Calculated properties

I-precovered (6.8 nm⁻²), Al-terminated θ-CuAl2(001) with adsorbed AlI3 (slab area 1.46 × 10⁻¹⁴ cm² per cell) was studied in rev-vdW-DF2 (remark: the surface itself rearranges), where its longest intra-adsorbate Al-I bond length equals 2.48 Å.